Compound  System  Method  Remark  Result
amorphous-phase Ga2O3  one H2O molecule  PBE0-D3(BJ) on r²SCAN+rVV10 geometries  not checked against measurements; a learned potential made the glass; for the intact gas, which may also react with the glass; may be too low, as a cell with no path isn't counted; in some cells the gas reacts beyond the saddle, or one of the path's saddles is unconfirmed, so the barrier may be too low, or a lower site may be missing  barrier to diffusion (highest point of the easiest path through the glass, relative to the lowest site, median from one cell) 2.69 eV
amorphous Si46N32C26H28 (SiCN:H, [H] = 21 at.%)  one HCl molecule  rev-vdW-DF2 on r²SCAN+rVV10 geometries  not checked against measurements; the glass is a bond-switching model; for the intact gas, which may also react with the glass; may be too low, as a cell with no path isn't counted; in some cells counted from a lower form of the glass  barrier to diffusion (highest point of the easiest path through the glass, relative to the lowest site, median from one cell) 1.55 eV
non-crystalline SiBCN with 8 atom % H (represented by Si28B24N54C8H10)  one N2 molecule, bottleneck in one amorphous cell, ringed by 8 Si, 3 B and 11 N atoms, centred 1.91 Å from the closest atom of the unperturbed matrix, shortest contact d(N–H) = 2.21 Å  rev-vdW-DF2 on r²SCAN+rVV10 geometries  not checked against measurements; the glass is a bond-switching model; for the intact gas, which may also react with the glass; counted from a lower form of the glass  diffusion barrier (highest point on the lowest-barrier path through the glass, relative to the lowest-energy site) 1.61 eV
amorphous-phase Al2SiO5  one Ar atom  rev-vdW-DF2 on r²SCAN+rVV10 geometries  not checked against measurements; a learned potential made the glass; in some cells counted from a lower form of the glass  median diffusion barrier over 5 cells (highest point on the lowest-barrier path through the glass, relative to the lowest-energy site) 3.26 eV
organosilicate glass (SiCOH) with one methyl group to three Si (modelled as Si30C10O55H30)  one N2 molecule  r²SCAN+rVV10  not checked against measurements; the glass is a bond-switching model; in some cells what the saddle joins is unconfirmed, or the top is approximate, as no saddle converged, or the barrier is only a lower bound for its path, or a structure isn't fully relaxed  median diffusion barrier over 5 cells (highest point on the lowest-barrier path through the glass, relative to the lowest-energy site) 0.66 eV; ZPVE-corrected diffusion energy barrier (top of the easiest percolation path through the glass, lowest-energy site taken as zero, median over 5 cells) 0.69 eV